First-principles data

Crystal & Space group & Case & Method & Remark & Result \\
\hline
Li3Tl & Fm-3m & r2SCAN structure & r²SCAN+SOC & - & ballistic-limit conductance per cross-sectional area, current crossing the (001) plane 0.666 ×10¹⁵ S/m²; ballistic-limit conductance per cross-sectional area, current crossing the (110) plane 0.673 ×10¹⁵ S/m²; ballistic-limit conductance per cross-sectional area, current crossing the (111) plane 0.691 ×10¹⁵ S/m² \\
hexagonal BiPd & P6$_{3}$/mmc, No. 194 & - & r²SCAN+SOC & not checked against measurements & ballistic-limit conductance per cross-sectional area, current crossing the (0001) plane 0.578 ×10¹⁵ S/m²; ballistic-limit conductance per cross-sectional area, current crossing the (10-10) plane 0.620 ×10¹⁵ S/m²; ballistic-limit conductance per cross-sectional area, current crossing the (11-20) plane 0.643 ×10¹⁵ S/m²; ballistic-limit conductance per cross-sectional area, current crossing the (10-11) plane 0.604 ×10¹⁵ S/m²; ⟨G/A⟩ in the ballistic limit, averaged over all plane normals 0.602 ×10¹⁵ S/m² \\
tetragonal Ni$_{2}$CaSi$_{2}$ & I4/mmm, No. 139 & - & PBEsol & not checked against measurements & ballistic-limit conductance per cross-sectional area, current crossing the (001) plane 0.654 ×10¹⁵ S/m²; ballistic-limit conductance per cross-sectional area, current crossing the (100) plane 0.838 ×10¹⁵ S/m²; ballistic-limit conductance per cross-sectional area, current crossing the (110) plane 0.805 ×10¹⁵ S/m²; ballistic-limit conductance per cross-sectional area, current crossing the (101) plane 0.836 ×10¹⁵ S/m²; ballistic-limit conductance per cross-sectional area, current crossing the (111) plane 0.817 ×10¹⁵ S/m²; ⟨G/A⟩ in the ballistic limit, averaged over all plane normals 0.803 ×10¹⁵ S/m² \\
Re3B & Cmcm & r2SCAN structure, axes a < c < b & LAK & - & ballistic-limit conductance per cross-sectional area, current crossing the (001) plane 0.843 ×10¹⁵ S/m²; ballistic-limit conductance per cross-sectional area, current crossing the (100) plane 0.914 ×10¹⁵ S/m²; ballistic-limit conductance per cross-sectional area, current crossing the (010) plane 0.518 ×10¹⁵ S/m²; ballistic-limit conductance per cross-sectional area, current crossing the (110) plane 0.892 ×10¹⁵ S/m²; ballistic-limit conductance per cross-sectional area, current crossing the (101) plane 0.929 ×10¹⁵ S/m²; ballistic-limit conductance per cross-sectional area, current crossing the (011) plane 0.772 ×10¹⁵ S/m² \\
ScIr3Si7 & R-3c & r2SCAN structure & HSE06 & its Fermi surface is small, so slight doping could change this greatly & ballistic-limit conductance per cross-sectional area, current crossing the (0001) plane 0.00449 ×10¹⁵ S/m²; ballistic-limit conductance per cross-sectional area, current crossing the (10-10) plane 0.00528 ×10¹⁵ S/m²; ballistic-limit conductance per cross-sectional area, current crossing the (11-20) plane 0.00527 ×10¹⁵ S/m²; ballistic-limit conductance per cross-sectional area, current crossing the (10-11) plane 0.00528 ×10¹⁵ S/m² \\
hexagonal RuZr$_{5}$Sb$_{3}$ & P6$_{3}$/mcm, No. 193 & r2SCAN structure & HSE06 & - & ballistic-limit conductance per cross-sectional area, current crossing the (0001) plane 0.429 ×10¹⁵ S/m²; ballistic-limit conductance per cross-sectional area, current crossing the (10-10) plane 0.298 ×10¹⁵ S/m²; ballistic-limit conductance per cross-sectional area, current crossing the (11-20) plane 0.298 ×10¹⁵ S/m²; ballistic-limit conductance per cross-sectional area, current crossing the (10-11) plane 0.391 ×10¹⁵ S/m² \\
SrGaSn & P63/mmc & r2SCAN structure & HSE06 & - & ballistic-limit conductance per cross-sectional area, current crossing the (0001) plane 0.125 ×10¹⁵ S/m²; ballistic-limit conductance per cross-sectional area, current crossing the (10-10) plane 0.0797 ×10¹⁵ S/m²; ballistic-limit conductance per cross-sectional area, current crossing the (11-20) plane 0.0792 ×10¹⁵ S/m²; ballistic-limit conductance per cross-sectional area, current crossing the (10-11) plane 0.0833 ×10¹⁵ S/m² \\
CrB-type zirconium monosilicide & - & r2SCAN structure, axes c < a < b & r²SCAN+SOC & - & ballistic-limit conductance per cross-sectional area, current crossing the (111) plane 0.307 ×10¹⁵ S/m² \\
rock-salt titanium mononitride & Fm-3m, No. 225 & - & r2SCAN & not checked against measurements & ballistic-limit conductance per cross-sectional area, current crossing the (001) plane 1.13 ×10¹⁵ S/m²; ballistic-limit conductance per cross-sectional area, current crossing the (110) plane 1.26 ×10¹⁵ S/m²; ballistic-limit conductance per cross-sectional area, current crossing the (111) plane 1.32 ×10¹⁵ S/m²; ⟨G/A⟩ in the ballistic limit, averaged over all plane normals 1.25 ×10¹⁵ S/m² \\
Pd2B & Pnnm & - & PBEsol & not checked against measurements & ballistic-limit conductance per cross-sectional area, current crossing the (111) plane 0.559 ×10¹⁵ S/m²; ⟨G/A⟩ in the ballistic limit, averaged over all plane normals 0.633 ×10¹⁵ S/m² \\
orthorhombic Ni$_{13}$Lu$_{4}$C$_{4}$ & Cmmm, No. 65 & r2SCAN structure, axes c < a < b & r2SCAN & - & ballistic-limit conductance per cross-sectional area, current crossing the (111) plane 0.285 ×10¹⁵ S/m² \\
hexagonal Au$_{5}$Sr & P6/mmm, No. 191 & - & r²SCAN+SOC & not checked against measurements & ballistic-limit conductance per cross-sectional area, current crossing the (0001) plane 0.643 ×10¹⁵ S/m²; ballistic-limit conductance per cross-sectional area, current crossing the (10-10) plane 0.408 ×10¹⁵ S/m²; ballistic-limit conductance per cross-sectional area, current crossing the (11-20) plane 0.423 ×10¹⁵ S/m²; ballistic-limit conductance per cross-sectional area, current crossing the (10-11) plane 0.585 ×10¹⁵ S/m²; ⟨G/A⟩ in the ballistic limit, averaged over all plane normals 0.515 ×10¹⁵ S/m² \\
ScPdZn & Cmcm & r2SCAN structure, axes a < c < b & LAK & - & ballistic-limit conductance per cross-sectional area, current crossing the (001) plane 0.600 ×10¹⁵ S/m²; ballistic-limit conductance per cross-sectional area, current crossing the (100) plane 0.680 ×10¹⁵ S/m²; ballistic-limit conductance per cross-sectional area, current crossing the (010) plane 0.580 ×10¹⁵ S/m²; ballistic-limit conductance per cross-sectional area, current crossing the (110) plane 0.675 ×10¹⁵ S/m²; ballistic-limit conductance per cross-sectional area, current crossing the (101) plane 0.615 ×10¹⁵ S/m²; ballistic-limit conductance per cross-sectional area, current crossing the (011) plane 0.570 ×10¹⁵ S/m² \\
tetragonal In$_{8}$RhLa$_{2}$ & P4/mmm, No. 123 & r2SCAN structure & r2SCAN & - & ballistic-limit conductance per cross-sectional area, current crossing the (001) plane 0.277 ×10¹⁵ S/m²; ballistic-limit conductance per cross-sectional area, current crossing the (100) plane 0.461 ×10¹⁵ S/m²; ballistic-limit conductance per cross-sectional area, current crossing the (110) plane 0.482 ×10¹⁵ S/m²; ballistic-limit conductance per cross-sectional area, current crossing the (101) plane 0.450 ×10¹⁵ S/m²; ballistic-limit conductance per cross-sectional area, current crossing the (111) plane 0.470 ×10¹⁵ S/m² \\
hexagonal Ni$_{4}$LaB & P6/mmm, No. 191 & r2SCAN structure & r²SCAN+SOC & - & ballistic-limit conductance per cross-sectional area, current crossing the (0001) plane 0.658 ×10¹⁵ S/m²; ballistic-limit conductance per cross-sectional area, current crossing the (10-10) plane 0.297 ×10¹⁵ S/m²; ballistic-limit conductance per cross-sectional area, current crossing the (11-20) plane 0.298 ×10¹⁵ S/m²; ballistic-limit conductance per cross-sectional area, current crossing the (10-11) plane 0.446 ×10¹⁵ S/m² \\
orthorhombic Ru$_{8}$La$_{3}$B$_{6}$ & Fmmm, No. 69 & r2SCAN structure, axes a < b < c & r²SCAN+SOC & - & ballistic-limit conductance per cross-sectional area, current crossing the (001) plane 0.369 ×10¹⁵ S/m²; ballistic-limit conductance per cross-sectional area, current crossing the (100) plane 0.549 ×10¹⁵ S/m²; ballistic-limit conductance per cross-sectional area, current crossing the (010) plane 0.366 ×10¹⁵ S/m²; ballistic-limit conductance per cross-sectional area, current crossing the (110) plane 0.528 ×10¹⁵ S/m²; ballistic-limit conductance per cross-sectional area, current crossing the (101) plane 0.542 ×10¹⁵ S/m²; ballistic-limit conductance per cross-sectional area, current crossing the (011) plane 0.397 ×10¹⁵ S/m² \\
SrAu2In2 & Pnma & r2SCAN structure, axes b < a < c & r²SCAN+SOC & - & ballistic-limit conductance per cross-sectional area, current crossing the (001) plane 0.246 ×10¹⁵ S/m²; ballistic-limit conductance per cross-sectional area, current crossing the (100) plane 0.266 ×10¹⁵ S/m²; ballistic-limit conductance per cross-sectional area, current crossing the (010) plane 0.435 ×10¹⁵ S/m²; ballistic-limit conductance per cross-sectional area, current crossing the (110) plane 0.406 ×10¹⁵ S/m²; ballistic-limit conductance per cross-sectional area, current crossing the (101) plane 0.268 ×10¹⁵ S/m²; ballistic-limit conductance per cross-sectional area, current crossing the (011) plane 0.420 ×10¹⁵ S/m² \\
tetragonal Ga$_{16}$Co$_{3}$Y$_{4}$ & P4/mmm, No. 123 & r2SCAN structure & HSE06 & - & ballistic-limit conductance per cross-sectional area, current crossing the (001) plane 0.0926 ×10¹⁵ S/m²; ballistic-limit conductance per cross-sectional area, current crossing the (100) plane 0.228 ×10¹⁵ S/m²; ballistic-limit conductance per cross-sectional area, current crossing the (110) plane 0.223 ×10¹⁵ S/m²; ballistic-limit conductance per cross-sectional area, current crossing the (101) plane 0.209 ×10¹⁵ S/m²; ballistic-limit conductance per cross-sectional area, current crossing the (111) plane 0.211 ×10¹⁵ S/m² \\
orthorhombic CoYC$_{2}$ & Amm2, No. 38 & r2SCAN structure, axes a < b < c & HSE06 & - & ballistic-limit conductance per cross-sectional area, current crossing the (111) plane 0.178 ×10¹⁵ S/m² \\
tetragonal OsNb$_{2}$B$_{2}$ & P4/mnc, No. 128 & r2SCAN structure & r2SCAN & - & ballistic-limit conductance per cross-sectional area, current crossing the (001) plane 0.424 ×10¹⁵ S/m²; ballistic-limit conductance per cross-sectional area, current crossing the (100) plane 0.414 ×10¹⁵ S/m²; ballistic-limit conductance per cross-sectional area, current crossing the (110) plane 0.410 ×10¹⁵ S/m²; ballistic-limit conductance per cross-sectional area, current crossing the (101) plane 0.432 ×10¹⁵ S/m²; ballistic-limit conductance per cross-sectional area, current crossing the (111) plane 0.427 ×10¹⁵ S/m² \\
orthorhombic Nb$_{2}$LaRb$_{2}$O$_{7}$ & Cmcm, No. 63 & r2SCAN structure, axes c < b < a & LAK & - & ballistic-limit conductance per cross-sectional area, current crossing the (111) plane 0.189 ×10¹⁵ S/m² \\
Ti3B4 & Immm & - & TASK & not checked against measurements & ballistic-limit conductance per cross-sectional area, current crossing the (001) plane 0.409 ×10¹⁵ S/m²; ballistic-limit conductance per cross-sectional area, current crossing the (100) plane 0.724 ×10¹⁵ S/m²; ballistic-limit conductance per cross-sectional area, current crossing the (010) plane 0.415 ×10¹⁵ S/m²; ballistic-limit conductance per cross-sectional area, current crossing the (110) plane 0.614 ×10¹⁵ S/m²; ballistic-limit conductance per cross-sectional area, current crossing the (101) plane 0.714 ×10¹⁵ S/m²; ballistic-limit conductance per cross-sectional area, current crossing the (011) plane 0.418 ×10¹⁵ S/m² \\
tetragonal InPd$_{5}$P & P4/mmm, No. 123 & r2SCAN structure & r²SCAN+SOC & - & ballistic-limit conductance per cross-sectional area, current crossing the (001) plane 0.298 ×10¹⁵ S/m²; ballistic-limit conductance per cross-sectional area, current crossing the (100) plane 0.217 ×10¹⁵ S/m²; ballistic-limit conductance per cross-sectional area, current crossing the (110) plane 0.228 ×10¹⁵ S/m²; ballistic-limit conductance per cross-sectional area, current crossing the (101) plane 0.240 ×10¹⁵ S/m²; ballistic-limit conductance per cross-sectional area, current crossing the (111) plane 0.237 ×10¹⁵ S/m² \\
orthorhombic Ag$_{3}$Sb & Pmmn, No. 59 & r2SCAN structure, axes a < c < b & r²SCAN+SOC & - & ballistic-limit conductance per cross-sectional area, current crossing the (111) plane 0.244 ×10¹⁵ S/m² \\
cubic Ga$_{4}$Ni$_{4}$Ca$_{3}$ & I-43m, No. 217 & r2SCAN structure & HSE06 & - & ballistic-limit conductance per cross-sectional area, current crossing the (001) plane 0.308 ×10¹⁵ S/m²; ballistic-limit conductance per cross-sectional area, current crossing the (110) plane 0.328 ×10¹⁵ S/m²; ballistic-limit conductance per cross-sectional area, current crossing the (111) plane 0.341 ×10¹⁵ S/m² \\
CaAuGa & Pnma & r2SCAN structure, axes b < a < c & LAK & - & ballistic-limit conductance per cross-sectional area, current crossing the (111) plane 0.414 ×10¹⁵ S/m² \\
CaCu5-type Cu$_{5}$Sr & - & - & TASK & not checked against measurements & ballistic-limit conductance per cross-sectional area, current crossing the (0001) plane 0.864 ×10¹⁵ S/m²; ballistic-limit conductance per cross-sectional area, current crossing the (10-10) plane 0.526 ×10¹⁵ S/m²; ballistic-limit conductance per cross-sectional area, current crossing the (11-20) plane 0.548 ×10¹⁵ S/m²; ballistic-limit conductance per cross-sectional area, current crossing the (10-11) plane 0.779 ×10¹⁵ S/m²; ⟨G/A⟩ in the ballistic limit, averaged over all plane normals 0.676 ×10¹⁵ S/m² \\
Cs5Cd2Tl11 & Amm2 & r2SCAN structure, axes a < c < b & LAK & - & ballistic-limit conductance per cross-sectional area, current crossing the (111) plane 0.192 ×10¹⁵ S/m² \\
LuRh3C & Pm-3m & r2SCAN structure & LAK & - & ballistic-limit conductance per cross-sectional area, current crossing the (001) plane 0.0809 ×10¹⁵ S/m²; ballistic-limit conductance per cross-sectional area, current crossing the (110) plane 0.0713 ×10¹⁵ S/m²; ballistic-limit conductance per cross-sectional area, current crossing the (111) plane 0.0714 ×10¹⁵ S/m² \\
orthorhombic Ni$_{4}$Ca$_{4}$Ge$_{3}$ & Cmcm, No. 63 & r2SCAN structure, axes a < b < c & LAK & - & ballistic-limit conductance per cross-sectional area, current crossing the (001) plane 0.302 ×10¹⁵ S/m²; ballistic-limit conductance per cross-sectional area, current crossing the (100) plane 0.512 ×10¹⁵ S/m²; ballistic-limit conductance per cross-sectional area, current crossing the (010) plane 0.0884 ×10¹⁵ S/m²; ballistic-limit conductance per cross-sectional area, current crossing the (110) plane 0.480 ×10¹⁵ S/m²; ballistic-limit conductance per cross-sectional area, current crossing the (101) plane 0.515 ×10¹⁵ S/m²; ballistic-limit conductance per cross-sectional area, current crossing the (011) plane 0.170 ×10¹⁵ S/m² \\
LuAu3Al7 & R-3c & r2SCAN structure & PBEsol & - & ballistic-limit conductance per cross-sectional area, current crossing the (0001) plane 0.193 ×10¹⁵ S/m²; ballistic-limit conductance per cross-sectional area, current crossing the (10-10) plane 0.321 ×10¹⁵ S/m²; ballistic-limit conductance per cross-sectional area, current crossing the (11-20) plane 0.314 ×10¹⁵ S/m²; ballistic-limit conductance per cross-sectional area, current crossing the (10-11) plane 0.305 ×10¹⁵ S/m² \\
HfCuSi & Pnma & r2SCAN structure, axes b < a < c & LAK & - & ballistic-limit conductance per cross-sectional area, current crossing the (001) plane 0.342 ×10¹⁵ S/m²; ballistic-limit conductance per cross-sectional area, current crossing the (100) plane 0.480 ×10¹⁵ S/m²; ballistic-limit conductance per cross-sectional area, current crossing the (010) plane 0.375 ×10¹⁵ S/m²; ballistic-limit conductance per cross-sectional area, current crossing the (110) plane 0.399 ×10¹⁵ S/m²; ballistic-limit conductance per cross-sectional area, current crossing the (101) plane 0.446 ×10¹⁵ S/m²; ballistic-limit conductance per cross-sectional area, current crossing the (011) plane 0.372 ×10¹⁵ S/m² \\